Computed values

Formula	Space group	System	Theory	Result
GdPt4In	F-43m	-	r2SCAN meta-GGA	magnetic moment 1.18 μB/atom
Ru3Co	Immm	-	DFT (PBEsol)	calculated band gap 0.00 eV
ordered Hf1.5Zr1.5N2O3	Cm	uniaxial strain ∥ [010]: +2%	DFT (PBE)	volume 14.4 Å³/atom
VPtS4	P2/m	at 6 GPa	PET-OMat-S (machine-learned potential)	volume 16.9 Å³/atom